DFT results

Sc7GaN7 (space group P4/mmm) | r2SCAN (remark: the magnetic order is undecided) | maximum on-site magnetic moment: 0.07 μB | μ0M: 0.02 T | magnitude of the spin polarization at the Fermi level: 9 %
Ni3Co2Sb (space group P63/m) | r2SCAN | maximum on-site magnetic moment: 2.06 μB | μ0M: 0.74 T | magnitude of the spin polarization at the Fermi level: 51 % | energy gain of the FM state over the most stable alternative spin configuration: 60 meV per magnetic atom
BiSbClF7 (space group P-1) | HSE06 | theoretical smallest direct band-gap energy Eg,dir: 4.96 eV | theoretical band gap including spin-orbit coupling: 4.53 eV | ρ: 4.77 g/cm3 | energy relative to the most stable decomposition products: 5 meV per atom
WMoS4 (space group Pc), (100) surface | r2SCAN+rVV10 | electron affinity at the semilocal level: 4.32 eV | IE (semilocal DFT): 5.35 eV
LiP3H2 (space group Pna21) | HSE06 | theoretical band gap: 2.84 eV
zinc aluminate spinel (space group Fd-3m) | a search for surface states (r2SCAN) | theoretical total extent of surface states into the band gap: 1.15 eV | theoretical band gap narrowing due to occupied surface states: 0.45 eV | theoretical band gap narrowing due to unoccupied surface states: 0.70 eV
V2IrAlO8 (space group C2/m) | r2SCAN+U | ρ: 5.34 g/cm3 | energy relative to the most stable decomposition products: 43 meV per atom
CrO5P (space group P4/n) | SCAN | ρ: 3.44 g/cm3
Mo3Na2Se4 (space group P-1) | r2SCANh | atomic volume: 20.8 Å³ per atom
Ti4Cu4La4Ba4O23 (space group P4/mmm) | r2SCAN+U | net spin moment: 0.00 Bohr magnetons per atom
InAlS3 (space group Cc), Be on Al's site | r2SCAN, against HSE06's band edges | acceptor level above the VBM: 0.92 eV | trap depth of the deepest defect level, relative to the nearest band edge: 0.92 eV | acceptor-related photoluminescence band maximum ħω_max: 1.34 eV | classical capture barrier: 0.91 eV
Cu6NiCo8 (space group P-3m1) | r2SCAN | ρ: 9.14 g/cm3 | energy relative to the most stable decomposition products: 13 meV per atom | E_coh: 4.38 eV per atom | total DOS at the Fermi energy: 0.56 per eV per atom
CuTi5Te10 (space group Cm) | r2SCAN | atomic volume: 27.4 Å³ per atom
OsSc6NaI12 (space group R-3) | r2SCAN | atomic volume: 34.7 Å³ per atom
Hf3AlC2 (space group C2/m) | r2SCAN | ρ: 11.01 g/cm3 | energy relative to the most stable decomposition products: 21 meV per atom | E_coh: 7.20 eV per atom | total DOS at the Fermi energy: 0.24 per eV per atom [observed: Hf3AlC2 (P63/mmc): density = 10.65 g/cm³ (theoretical density from lattice parameters)]
(131)-oriented Ga2W surface (space group Cmcm) | r2SCAN | WF: 4.46 eV
Pt4U2K (space group Immm) | r2SCAN | heat of formation: -0.63 eV per atom
apatite-type Gd5Si3O12N | HSE06 | theoretical band gap: 3.39 eV
Dy6H8O3Cl4 (space group P3m1) | r2SCAN+rVV10, without spin-orbit coupling, over all directions | me*: 2.91 m_e
Ta6Yb2C7 (space group P-3m1) | r2SCAN | bulk modulus B: 180 GPa
Pt3Co2Nb10 (space group Pnnm) | r2SCAN | bulk modulus B: 212 GPa
(121)-oriented AlAuPd8 surface (space group P4/m) | RPBE | hydrogen adsorption energy calculated with the RPBE functional: -0.46 eV | RPBE-calculated adsorption energy E_ads for OH: 0.16 eV | RPBE ΔΔE_ads (H − OH): -0.62 eV
Mo3S8 (space group P3m1) | r2SCAN+rVV10 | atomic volume: 23.5 Å³ per atom
B2ONH (space group C2/m) | r2SCAN+rVV10 | net spin moment: 0.00 Bohr magnetons per atom
(11-21)-oriented GaPtZr surface (space group P-62m) | r2SCAN | γ_surf: 1.68 J/m²
NdTlS2 (space group R-3m), H at an interstitial site | r2SCAN+rVV10, against HSE06's band edges (remark: 4f levels left out) | donor level below the CBM: 1.33 eV | acceptor level above the VBM: 0.83 eV | trap depth of the deepest defect level, relative to the nearest band edge: 0.83 eV
V2Nb4CrSiO20 (space group P-4) | r2SCAN+rVV10 | shear modulus: 52 GPa | elastic modulus: 118 GPa
BaSe2 (space group C2/c), (10-1) surface, slab: large | the study of adsorption in HSE06 (starting from r2SCAN+rVV10's structures) | adsorption energy E_ads of H at the HSE06 level: 0.72 eV
Ta19O20 (space group Cmmm) | r2SCAN | ρ: 12.91 g/cm3 | energy relative to the most stable decomposition products: 24 meV per atom | E_coh: 7.55 eV per atom | total DOS at the Fermi energy: 0.25 per eV per atom
WZr2Sc5N8 (space group C2/m) | r2SCAN | shear modulus: 178 GPa | elastic modulus: 430 GPa
CuMnS2 (space group C2/m), (20-1) surface | r2SCAN | γ_surf: 0.41 J/m²
(01-12)-oriented VTaO3 surface (space group R3c) | r2SCAN | γ_surf: 1.46 J/m²